Simulation summary

Task: estimate the HSE06 result for a defect pair of substitutional Sb and C in an interstitial position in diamond cubic Si (Fd-3m) (charge 0, spin 1/2, about Cs symmetry, nucleus: Sb with 4 Si at 2.57 to 2.67 Å, part of the defect, 3.29 Å from the atom with the most spin) (remark: the isotropic part lacks core polarization).
Answer: principal ¹²¹Sb hyperfine value (smallest in size) 484 MHz, principal ¹²¹Sb hyperfine value (middle in size) 555 MHz and principal ¹²¹Sb hyperfine value (largest in size) 577 MHz

Task: estimate the HSE06 result for Sb on the Zr site in m-ZrO2 (charge 0, spin 1/2, about C1 symmetry, nucleus: Sb with 6 O at 2.01 to 2.30 Å, part of the defect and with the most spin) (remark: this charge is never the stable one; the isotropic part lacks core polarization).
Answer: principal ¹²¹Sb hyperfine value (smallest in size) 16020 MHz, principal ¹²¹Sb hyperfine value (middle in size) 16028 MHz and principal ¹²¹Sb hyperfine value (largest in size) 16260 MHz

Q: What does HSE06 give for Sb on the Si site in alpha-quartz SiO2 (charge 0, spin 1/2, about C1 symmetry, nucleus: Sb with 4 O at 1.90 to 1.99 Å, part of the defect and with the most spin) (remark: the isotropic part lacks core polarization)?
A: The principal ¹²¹Sb hyperfine value (smallest in size) is 9613 MHz, the principal ¹²¹Sb hyperfine value (middle in size) is 9715 MHz and the principal ¹²¹Sb hyperfine value (largest in size) is 10087 MHz.

Q: What does HSE06 give for Sb on Al's site in α-Al2O3 (R-3c) (charge +1, spin 1/2, about C3 symmetry, nucleus: Sb with 6 O at 2.03 to 2.11 Å, part of the defect and with the most spin) (remark: this charge is never the stable one; the isotropic part lacks core polarization)?
A: The principal ¹²¹Sb hyperfine value (smallest in size) is 17189 MHz, the principal ¹²¹Sb hyperfine value (middle in size) is 17189 MHz and the principal ¹²¹Sb hyperfine value (largest in size) is 17345 MHz.